With DFT-r2SCAN, we obtain for CuYLa₂ in P4mm, No. 99 a bulk modulus of 39 GPa. Calculations on Pd₃La₄Ge in Pmm2, No. 25 with DFT-r2SCAN yield a bulk modulus of 68 GPa. With r2SCAN+rVV10, we obtain for NiMnFeS3 in P21/m a bulk modulus of 34 GPa. Calculations on EuRbSiS₄ in P2₁2₁2₁, No. 19 with r2SCAN+rVV10 yield a bulk modulus of 24 GPa. With DFT-r2SCAN, we obtain for cubic double perovskite TaBiBa₂O₆ a bulk modulus of 141 GPa. Calculations on Rb₂UP₂O₈ in P3̄, No. 147 with r2SCAN+U yield a bulk modulus of 32 GPa. With DFT-r2SCAN, we obtain for Rh₅Y in P6/mmm, No. 191 a bulk modulus of 198 GPa. Calculations on SnPd₃Mn₂ in C2/m, No. 12 with DFT-r2SCAN yield a bulk modulus of 138 GPa.